Simulation summary

## LaY₃Co₈ (#160)
r2SCAN + spin-orbit coupling results
La orbital moment for magnetization along the c axis: -0.023 μB
mL(La) with spins along the a direction: -0.019 μB

## Co₃Ir (#44)
r2SCAN + spin-orbit coupling results
Ir orbital moment for magnetization along the b axis: 0.038 μB
mL(Ir) with spins along the a direction: 0.049 μB

## MgVP₂O₇ (#2)
r2SCAN + spin-orbit coupling results
orbital moment per V atom for M ∥ [1 0.11 −0.63]: -0.028 μB
orbital moment per V atom for M ∥ [−0.22 1 0.14]: -0.028 μB

## Ir₂FeGa (#123)
r2SCAN + spin-orbit coupling results
Ir orbital moment for magnetization along the c axis: 0.058 μB
Fe orbital moment for magnetization along the c axis: 0.061 μB
mL(Ir) with spins along the a direction: 0.060 μB
mL(Fe) with spins along the a direction: 0.081 μB